Calculated properties

Q: What does MS-B86bl give for Hf4AlAsN2 (#187)?
A: The calculated energy gap is 0.00 eV.

Q: What does rSCAN give for GeSi3C3Sn (Cm) (-0.5% biaxial strain in the (010) plane)?
A: The calculated energy gap is 0.16 eV.

Task: estimate the evGW@r2SCAN result for Ca4N2ClI (#187).
Answer: calculated energy gap 4.18 eV

Q: What does HSE06 give for Li2BeSiTe4 (I-4) (at 4 GPa)?
A: The calculated energy gap is 2.00 eV.